First-principles data

trigonal Ba3Se2Po (space group #164) by DFT (PBEsol) → harmonic mean of the directional hole effective masses 0.454 m0, modulus of rigidity (Hill average) 20.18 GPa, Hill-averaged Young's modulus 50.99 GPa, single-crystal elastic constant C11 61.08 GPa, single-crystal elastic constant C12 19.57 GPa
monoclinic CdInGaSe2Te2 (space group #5) by DFT (PBEsol) → harmonic mean of the directional hole effective masses 0.195 m0
monoclinic Li2MgZrSe4 (space group #10) by DFT (PBEsol) → harmonic mean of the directional hole effective masses 0.386 m0, modulus of rigidity (Hill average) 30.17 GPa, Hill-averaged Young's modulus 74.91 GPa, Γ-point frequency of the computational cell's topmost phonon branch 310.1 cm⁻¹, νH 0.241, longitudinal sound speed in the polycrystalline material 4.376 km s⁻¹
orthorhombic HRhS2 (space group #31) by r2SCAN+D3(BJ) → harmonic mean of the directional hole effective masses 0.885 m0
rhombohedral RaGa2Br6 (space group #146), atomically thin sheet, thickness 1 layer by r2SCAN+D3(BJ) → harmonic mean of the directional hole effective masses 7.707 m0
tetragonal Fr2AsOF5 (space group #107) by DFT-LDA (remark: doubtful) → harmonic mean of the directional hole effective masses 2.920 m0
rhombohedral Li4SrAs2 (space group #166) by DFT (PBEsol) → harmonic mean of the directional hole effective masses 0.340 m0, modulus of rigidity (Hill average) 33.92 GPa, Hill-averaged Young's modulus 79.06 GPa, single-crystal elastic constant C11 96.94 GPa, single-crystal elastic constant C12 16.57 GPa
rhombohedral K3Ag3As2 (space group #166) by r2SCAN meta-GGA → harmonic mean of the directional hole effective masses 0.580 m0, modulus of rigidity (Hill average) 12.09 GPa, Hill-averaged Young's modulus 31.50 GPa, single-crystal elastic constant C11 45.90 GPa, single-crystal elastic constant C12 13.71 GPa, single-crystal elastic constant C13 17.95 GPa
monoclinic CsAuClF2 (space group #12) by r2SCAN+SOC (remark: doubtful) → harmonic mean of the directional hole effective masses 4.050 m0
CuAg5As2S8 (space group C2) by r2SCAN meta-GGA → harmonic mean of the directional hole effective masses 0.419 m0, alloy formation enthalpy from the I-42m parent compounds Cu3AsS4 and Ag3AsS4 1.672 meV/atom
rhombohedral Hf2TiS3Se3 (space group #146) by MS2 → harmonic mean of the directional hole effective masses 0.271 m0
monoclinic In7GaSe8 (space group #8) by r2SCAN+D3(BJ)-ATM → harmonic mean of the directional hole effective masses 0.239 m0
tetragonal CdZn4O5 (space group #82) by DFT (PBEsol) (remark: doubtful: the gap is so narrow that the bands may be inverted) → harmonic mean of the directional hole effective masses 0.185 m0
monoclinic MgV2Cl6 (space group #12), atomically thin sheet, N = 2 layers by HSE06+D3(BJ) (remark: not the ground state; doubtful) → harmonic mean of the directional hole effective masses 4.730 m0
CoAsO4 (space group C2/m), sheet, 1 layer by DFT-LDA (remark: doubtful) → harmonic mean of the directional hole effective masses 4.120 m0
Fr3KBr2Cl2 (space group Cmmm) by MS0 (remark: doubtful) → harmonic mean of the directional hole effective masses 1.367 m0
monoclinic Cu2Al2STe3 (space group #5) by DFT (PBEsol) → harmonic mean of the directional hole effective masses 0.286 m0, modulus of rigidity (Hill average) 27.32 GPa, Hill-averaged Young's modulus 71.78 GPa, νH 0.314, longitudinal sound speed in the polycrystalline material 4.457 km s⁻¹, polycrystalline shear wave velocity 2.321 km s⁻¹
cubic Na3GaH6 (space group #225) by PBEsol+D3(BJ) → harmonic mean of the directional hole effective masses 0.759 m0
tetragonal Fr2SnI4 (space group #139) by TASK → harmonic mean of the directional hole effective masses 0.176 m0
tetragonal Sr4CaTe5 (space group #139) by r2SCAN meta-GGA → harmonic mean of the directional hole effective masses 0.383 m0
LiBeAs (space group P63mc) by r2SCAN meta-GGA → harmonic mean of the directional hole effective masses 0.231 m0
orthorhombic Cd3ZnS3Se (space group #25) by DFT (PBEsol) → harmonic mean of the directional hole effective masses 0.266 m0
monoclinic K4AuCuP2 (space group #12) by r2SCAN meta-GGA → harmonic mean of the directional hole effective masses 1.764 m0, modulus of rigidity (Hill average) 13.06 GPa, Hill-averaged Young's modulus 33.66 GPa, νH 0.289, longitudinal sound speed in the polycrystalline material 3.443 km s⁻¹, polycrystalline shear wave velocity 1.877 km s⁻¹
hexagonal Ba3Sr2CaO6 (space group #189) by r2SCAN meta-GGA → harmonic mean of the directional hole effective masses 0.965 m0, alloy formation enthalpy from the P-6m2 parent compounds BaSrO2 and BaCaO2 3.107 meV/atom
tetragonal SrCaSb (space group #139) by r2SCAN+D3(BJ)+SOC → harmonic mean of the directional hole effective masses 1.492 m0
trigonal MgAs2O6 (space group #162) by DFT-LDA (remark: doubtful) → harmonic mean of the directional hole effective masses 3.144 m0
monoclinic Zn2GeSi2O8 (space group #12) by DFT (PBEsol) (remark: doubtful) → harmonic mean of the directional hole effective masses 2.417 m0
trigonal Sc2S3 (scandium(III) sulfide) (space group #164) by r2SCAN+D3(BJ) → harmonic mean of the directional hole effective masses 0.878 m0
triclinic SnSiS2Se2 (space group #1) by BEEF-vdW → harmonic mean of the directional hole effective masses 0.581 m0
tetragonal Y2NbVSe8 (space group #82) by vdW-DF → harmonic mean of the directional hole effective masses 0.943 m0
tetragonal Cd4ZnS4Te (space group #119) by BEEF-vdW → harmonic mean of the directional hole effective masses 0.557 m0
monoclinic Ta2S5 (space group #15) by r2SCAN meta-GGA → harmonic mean of the directional hole effective masses 0.456 m0